Computed values

With r²SCAN molecular dynamics, we obtain for the recoil ejection of AlF from the surface of a-Al₂O₃ with OH (reconstructed), OH → F at 3.6 nm⁻² (kick along the outward normal to the group AlF as a whole with ligands that it shared with its neighbours, which has 4 Al-O and 1 F-Al bonds to the surface and whose Al lies 2.39 Å below the highest atom, 1.11 nm² cell at 0 K, one trajectory after a recoil of 28.56 eV) (remark: a learned potential made the glass) an attractive force drawing AlF back to the surface after 4.98 fs of 6.27 eV/Å, an attractive force drawing AlF back to the surface after 10.23 fs of 6.24 eV/Å, an attractive force drawing AlF back to the surface after 14.8 fs of 6.26 eV/Å, an attractive force drawing AlF back to the surface after 20.57 fs of 6.58 eV/Å, an attractive force drawing AlF back to the surface after 27.42 fs of 6.67 eV/Å and an attractive force drawing AlF back to the surface after 34.05 fs of 6.42 eV/Å.